First-principles data

When CsSnCl$_{2}$Br [No. 8] is calculated with PBEsol+D3, the bulk modulus is 31 GPa.
We ran PET-MAD-S 1.6 (machine-learned potential) on LaPdGa2Si [I4mm] and found that its bulk modulus is 84 GPa.
We ran DFT (PBEsol) on Hf$_{2}$WPd [No. 123] and found that its bulk modulus is 175 GPa.
When Sr6Te4SSe [C2/m] is calculated with PET-OMAD-S (machine-learned potential), the bulk modulus is 38 GPa.
We ran DFT (PBEsol) on BeAlSiPN2 [Cc] and found that its bulk modulus is 162 GPa.
We ran DFT (PBEsol) on NiVF6 [R-3] (remark: not the ground state) and found that its bulk modulus is 27 GPa.
When CoSnSb [No. 216] is calculated with N12, the bulk modulus is 108 GPa.
When CuAg8 [I4/mmm] is calculated with EAM (force field), the bulk modulus is 112 GPa.
We ran DFT (PBEsol) on Lu$_{2}$InGe [No. 38] and found that its bulk modulus is 79 GPa.
When HfPb$_{2}$GeO$_{8}$ [No. 47] is calculated with PET-MAD-S 1.6 (machine-learned potential), the bulk modulus is 182 GPa.
We ran DFT (PBEsol) on LaSi2TaO8 [I-4] and found that its bulk modulus is 212 GPa.
We ran DFT (PBEsol) on Cs$_{4}$Si$_{2}$As$_{3}$P [No. 8] and found that its bulk modulus is 18 GPa.
When full-Heusler TaFe2Al [Fm-3m] is calculated with DFT (PBEsol), the bulk modulus is 240 GPa.
When GaB4N4P [R3m] is calculated with PET-MAD-S 1.6 (machine-learned potential), the bulk modulus is 252 GPa.
We ran SevenNet-0 (machine-learned potential) on Ru$_{3}$Sb [No. 194] and found that its bulk modulus is 208 GPa.
We ran DFT (PBEsol) on MgCdSi$_{2}$Sb$_{4}$ [No. 82] and found that its bulk modulus is 49 GPa.
We ran PET-OMAD-S+D3(BJ) (machine-learned potential) on Rb2TeS2 [Cmc21] and found that its bulk modulus is 26 GPa.
We ran HSE06 hybrid DFT on ordered Sn$_{0.5}$Si$_{0.5}$C$_{3}$ [No. 156] and found that its bulk modulus is 219 GPa.
We ran MACE-MPA-0 (machine-learned potential) on CaYbCo$_{4}$Ge$_{4}$ [No. 65] and found that its bulk modulus is 106 GPa.
We ran HSE06 hybrid DFT on Mo$_{2}$Co [No. 140] and found that its bulk modulus is 294 GPa.
We ran DFT (PBEsol) on Mg$_{3}$ZnS$_{2}$Te$_{2}$ [No. 25] and found that its bulk modulus is 49 GPa.
When BaTl$_{2}$S$_{2}$Se$_{2}$ [No. 66] is calculated with MACE-MPA-0 (machine-learned potential), the bulk modulus is 26 GPa.
We ran DFT (PBEsol) on HfZr$_{2}$SnC$_{4}$ [No. 156] and found that its bulk modulus is 150 GPa.
We ran DFT (PBEsol) on TiV$_{3}$In$_{2}$C$_{2}$ [No. 156] and found that its bulk modulus is 161 GPa.